First-principles data

orthorhombic Rb₅CsO₆ (#44) by GGA-PBEsol -> E_form -1.1 eV per atom
trigonal HgCd₅S₃Te₃ (#156) by RPBE (remark: doubtful: it includes the strain energy of another functional's geometry) -> E_form -0.4 eV per atom
CoIrNi6Ge4Si4 (Pm) by GGA-PBE -> E_form -0.4 eV per atom
triclinic Zn₄Cd₈Se₃S₅Te₄ (#1) by r²SCAN -> E_form -0.7 eV per atom
monoclinic MoTaAs₂I₂ (#8) by rev-vdW-DF2 (remark: doubtful: it includes the strain energy of another functional's geometry) -> E_form -0.1 eV per atom
orthorhombic CaPbH₄ (#31) by GGA-PBE (remark: doubtful: it includes the strain energy of another functional's geometry) -> E_form 0.0 eV per atom
monoclinic AlGaIn₄As₂P₄ (#8) by GGA-PBE -> E_form -0.3 eV per atom
CsRbO2 (Imm2) by MS2 (remark: doubtful: it includes the strain energy of another functional's geometry) -> E_form -1.1 eV per atom